Computed values

crystal	symmetry	theory	remark	result
Sr7Ta4V2O21	P1	r²SCAN	-	energy above competing phases 24 meV/atom
TlFeTe2	P21/c	r2SCAN+rVV10	with spin-orbit coupling	energy above competing phases 36 meV/atom
Sn3Sc2N4	R-3m, #166	r2SCAN+rVV10	-	energy above competing phases 148 meV/atom; cohesive energy 5.09 eV/atom
NbGa2O5	P1, #1	r²SCAN	-	energy above competing phases 24 meV/atom